{"formula": "Sc₅Co", "sg": "C2/m, #12", "case": "under biaxial strain of -1% in the (001) plane", "xc": "r²SCAN", "N(E) within ~0.2 eV of EF [states/eV per atom]": 1.211, "strain energy [meV per atom]": 2.036, "average in-plane normal stress (+ tensile, − compressive) [GPa]": -1.373}